DFT results

Formula & Space group & System & Theory & Remark & Result \\
\hline
reaction Al(acac)(CH3)* → Al(CH3)* + acac* on Co(0001) & - & acac: acetylacetonate & RPBE//rev-vdW-DF2 & - & reaction barrier measured from the adsorbed reactant 1.00 eV \\
peroxide defect formed by hole self-trapping (charge state +2) in amorphous In-Ga-Zn-O (In:Ga:Zn = 1:4:1) & - & on atoms within a few Å of an O site at the top of the valence band, originally bonded to Ga at 1.80 Å, In at 2.07 Å, Zn at 2.09 Å, Fermi level at the conduction band minimum, against the perfect film & DD-PBE0 & a learned potential made the glass; not checked against measurements, and a related check on crystals missed; one site in one model; includes a lasting rearrangement of the glass & E_form, charge state +2 4.86 eV \\
SiO₂ (amorphous, densified) & - & one triplet O2 molecule, most stable location in one simulation box, center-to-nearest-atom distance in undisturbed glass: 2.8 Å, shortest O···O contact: 2.69 Å & r²SCAN+rVV10 & not checked against measurements; the glass is a bond-switching model; the search can miss sites where the gas takes an electron or reacts & binding energy of the dissolved species in the host (free gas as zero, negative if bound) -0.12 eV; ΔZPE of dissolution 0.04 eV \\
the reaction CH3CHCH2* → CH3CHCH* + H* on Si-terminated C49-TiSi2(021) (axes a < c < b) & - & - & rev-vdW-DF2 & not checked against measurements & reaction energy E_rxn, non-interacting separate adsorbates -0.19 eV \\
Hf₀.₅Zr₀.₅O₂ (polar orthorhombic Pca2₁) doped with Ga on 6.25% of the cation sublattice and charge-balanced by vacancies on 1.56% of O sites & - & (111) epitaxial film, 0% biaxial strain, alloy modeled by one Hf₁₅Zr₁₅Ga₂O₆₃ SQS & r²SCAN+rVV10 & not checked against measurements & average clamped static dielectric constant 24.5; static dielectric constant perpendicular to the film plane at constant strain 25.4; one third of the trace of the optical dielectric tensor 4.83; ε_aa(0) at fixed strain, a being the long axis 20.2; ε_22^S (static) 25.2; static k value along the polar c axis at fixed strain 28.2 \\
phi-AgIn2 & I4/mcm & - & RPBE & not checked against measurements & electron-phonon coupling constant λ 0.837; transport e-ph coupling strength in the a direction, λ_tr,a 0.754; transport EPC constant λ_tr (c axis) 0.779; logarithmic average phonon frequency ω_log 6.39 meV \\
Si & - & Co_Si, charge -1, spin 1, about Cs symmetry, nucleus: Si with 1 Co at 2.31 Å and 3 Si at 2.33 to 2.38 Å, 2.31 Å from the atom with the most spin, mean of 2 alike & DD-PBE0 on HSE06 geometries & - & N↑ − N↓ in the atom's Voronoi cell 0.053 electrons \\
La-doped β-Ga₂O₃ (C2/m, 4.17% of Ga sites substituted, 1.6×10²¹ cm⁻³) & - & ordered neutral dopants, site CN = 6 (O neighbors), undoped-host lattice (r2SCAN), site sym. m, w/o SOC & TASK on r²SCAN geometries & not checked against measurements & scattering potential of the dopant for conduction electrons (product of cell volume and r.m.s. matrix element, wave vector change 0.67 Å⁻¹, 1.21 eV from the band edge) 47 eV Å³ \\